First-principles data

When tetragonal InBa5 (space group P4/mmm) (+1.2% isotropic strain within the (100) plane) is calculated with HSE06, the density of states within about 0.2 eV of the Fermi level is 1.178 states/eV per atom, the energy relative to the unstrained cell is 1.257 meV/atom and the mean in-plane stress, positive in tension is 0.301 GPa.

When orthorhombic Hf4CN3 (space group Cmmm) (fixed Ti4CN3 cell) is calculated with AM05, the density of states within about 0.2 eV of the Fermi level is 0.220 states/eV per atom.